DFT results

Calculations on the (100) surface of tetragonal BaO2 (space group I4/mmm) (9.4 Å film) with DFT-LDA yield a computed band gap of 1.16 eV.

With HSE03, we obtain for a (010) slab of NaO₃ (sodium ozonide) (space group Imm2) (d_slab = 8.1 Å) a computed band gap of 0.00 eV.

Calculations on a (110) slab of WIr₂In (space group P4/mmm) (d_slab = 12.1 Å) with r²SCAN+SOC yield a computed band gap of 0.00 eV.

Calculations on Ta₅V₄Mo (space group Cm) with HSE06 hybrid DFT yield a computed band gap of 0.00 eV.

With HSE06 hybrid DFT, we obtain for Au₄CuGa₂ (space group Pbam) a computed band gap of 0.00 eV.

Calculations on a (110) slab of EuHg (space group Pm-3m) (d_slab = 5.4 Å) with HSE06 hybrid DFT yield a computed band gap of 0.00 eV.

Calculations on the (11-20) surface of RbPbTlBr6 (space group P312) (7.5 Å film) with PBEsol+D3(BJ) yield a computed band gap of 1.82 eV.

Calculations on a (110) slab of ordered Sr₀.₈Ca₀.₂O (space group I4/m) (d_slab = 16.9 Å) with HSE06 hybrid DFT yield a computed band gap of 3.35 eV.

Calculations on a (110) slab of ordered Mg₀.₇₅Zn₀.₂₅Au (space group P4/mmm) (d_slab = 9.2 Å) with vdW-DF2 yield a computed band gap of 0.00 eV.

With HSE06 hybrid DFT, we obtain for a (110) slab of NbWO₄ (space group I4₁md) (d_slab = 4.9 Å) a computed band gap of 0.00 eV.

With HSE06 hybrid DFT, we obtain for a (100) slab of TaCo₄Ga₃ (space group I4/mmm) (d_slab = 8.2 Å) a computed band gap of 0.00 eV.

Calculations on a (110) slab of YSc₂Ir₃ (space group P4/mmm) (d_slab = 9.2 Å) with DFT-LDA yield a computed band gap of 0.00 eV.

With r2SCAN meta-GGA, we obtain for a film with its surfaces parallel to the (10-10) planes of WCr₂ (thickness of about 8 Å, with substitution of the outermost Cr by Mo) a computed band gap of 0.00 eV.

With HSE06 hybrid DFT, we obtain for a (001) slab of CaPtGa₂ (space group Cmcm) (d_slab = 10.4 Å) a computed band gap of 0.00 eV.

Calculations on a (10-10) film of Mn2Ge (about 14 Å thick, with Fe for the outermost Mn) with HSE06 hybrid DFT yield a computed band gap of 0.00 eV.

With HSE06 hybrid DFT, we obtain for the (010) surface of Cd3HgS3Se (space group Cm) (8.4 Å film) a computed band gap of 2.38 eV.

With r2SCAN meta-GGA, we obtain for B2 NiMn (space group Pm-3m) a computed band gap of 0.00 eV. In experiments on NiMn (L1_0, P4/mmm), the band gap is 0 eV (a metal, no gap).

With DFT (PBEsol), we obtain for a (110) slab of HfFePtAl (space group F-43m) (d_slab = 8.7 Å) a computed band gap of 0.00 eV.

Calculations on the (100) surface of Nb2Ir2In (space group P4/mbm) (7.7 Å film) with rev-vdW-DF2 yield a computed band gap of 0.00 eV.

With optB86b-vdW+U, we obtain for a 2D form of SnZnSeTe (space group P6₃mc) (layer count 1) a computed band gap of 1.46 eV.

Calculations on Sn3SiSe6O2 (space group C222) with HSE06 hybrid DFT (remark: doubtful) yield a computed band gap of 0.40 eV.

Calculations on the (10-11) surface of Yb5Si3 (space group P63/mcm) (7.1 Å film) with HISS yield a computed band gap of 0.00 eV.

With HSE06 hybrid DFT, we obtain for a (010) film of Nb3WMo2 (about 8 Å thick ({100} on the underlying tetragonal axes), with Re for the outermost Mo) a computed band gap of 0.00 eV.

Calculations on the (010) surface of CsHSe (space group P21/m) (11.1 Å film) with DFT (PBEsol) yield a computed band gap of 2.80 eV.

With HISS, we obtain for a (100) slab of LaAgZn₂ (space group Pnma) (d_slab = 10.5 Å) a computed band gap of 0.00 eV.

Calculations on a (11-20) slab of La₂NiCuGe₂ (space group P-6m2) (d_slab = 6.2 Å) with HSE06 hybrid DFT yield a computed band gap of 0.00 eV.

With r2SCAN meta-GGA, we obtain for a (110) slab of La₅Ga₂ (space group Ibam) (d_slab = 14.0 Å) a computed band gap of 0.00 eV.

Calculations on a 2D form of SbVS₄ (space group P2/m) (3-layer-thick film) with rev-vdW-DF2 yield a computed band gap of 0.00 eV.

Calculations on a (010) slab of Mg₃SSe₂ (space group Immm) (d_slab = 10.7 Å) with HISS yield a computed band gap of 3.43 eV.

Calculations on BaSn₂Te₃ (space group C2/c) with HSE06 hybrid DFT yield a computed band gap of 1.36 eV.

With TASK, we obtain for the (110) surface of RhPd5 (space group P4/mmm) (3.9 Å film) a computed band gap of 0.00 eV.

Calculations on the (110) surface of MgSO4 (space group I41/amd) (11.6 Å film) with r2SCAN meta-GGA yield a computed band gap of 6.08 eV.